DFT results

SrSiAs2O8(100) slab (C2/m), t_film = 7.9 Å by DFT (PBEsol) => surface formation energy 1.85 J/m^2
AlSiP3(001) slab (Pnma), t_film = 9.1 Å by DFT (PBEsol) => surface formation energy 0.80 J/m^2
BaMg2AgGa(100) slab (I4mm), t_film = 7.0 Å by DFT (PBEsol) => surface formation energy 0.78 J/m^2
LaCuIrGe2(100) slab (I-4m2), t_film = 6.3 Å by SevenNet-0 (machine-learned potential) => surface formation energy 0.79 J/m^2